Ga3P2As in P3m1 was studied in MACE-MPA-0 (machine-learned potential), where its atomic volume equals 21.8 Å^3/atom.